DFT results

HSEsol gives CsZn2AlTe4 (P2/c) a formation energy of -0.73 eV per atom.

HSE06+D3 predicts that B2F4 (P2_1/c) has a formation energy of -2.46 eV per atom.

r2SCAN+rVV10 gives HfAs2S2 (R-3m) a formation energy of -1.08 eV per atom.

r²SCAN predicts that WReB8 (P-6m2) has a formation energy of -0.22 eV per atom.

r²SCAN gives RbZn2Sb2 (I4/mmm) a formation energy of -0.34 eV per atom.

r2SCAN+U predicts that RbNi2CoO6 (C2/m) has a formation energy of -1.15 eV per atom.

r²SCAN predicts that Au4Be3 (I4/mmm) has a formation energy of -0.11 eV per atom.

rev-vdW-DF2 gives Nb5TlPb2Te2 (P4/mmm) a formation energy of -0.12 eV per atom.

r²SCAN gives Sr8Zr2Ta19Fe19Co2Sb21S8 (P3m1) a formation energy of -0.67 eV per atom.

HSE gives HgSO4 (Cmcm) a formation energy of -1.06 eV per atom. As measured, HgSO4 (Pmn21) has a formation enthalpy of -704.17 kJ/mol, or -1.2164 eV/atom (298 K).

r²SCAN gives ScHS (P4_2mc) a formation energy of -1.56 eV per atom.

r2SCAN+U gives Ti6O11 (P1) a formation energy of -3.26 eV per atom. Measurements on Ti6O11 (P-1) find a formation enthalpy of -5248.1 kJ/mol (298 K).

r²SCAN predicts that LiMgScTeSe2 (R3m) has a formation energy of -1.53 eV per atom.

r²SCAN predicts that NaLaSn2(P2S6)2 (P1) (without spin polarization) has a formation energy of -0.77 eV per atom.

r2SCAN+rVV10 gives Si3As2S3 (Imm2) a formation energy of -0.40 eV per atom.

GGA-PBEsol predicts that Zr5CoSb3 (P6_3/mcm) has a formation energy of -0.75 eV per atom.